DFT results

At the WC level, Au2In2C3 (#160) (remark: doubtful: the average over energy may be far from the value at the Fermi level itself, and can even change the other way) shows an average DOS within approximately ±0.2 eV of the Fermi level of 0.376 states/eV per atom.
At the DFT (LDA) level, Sn2TiS3Te3 (#156) (remark: doubtful) shows an average DOS within approximately ±0.2 eV of the Fermi level of 0.389 states/eV per atom.
At the rev-vdW-DF2 level, VSnTiS6 (#8) (remark: doubtful) shows an average DOS within approximately ±0.2 eV of the Fermi level of 0.431 states/eV per atom.
According to SCAN, Ta5W3 (#123) has an average DOS within approximately ±0.2 eV of the Fermi level of 0.925 states/eV per atom.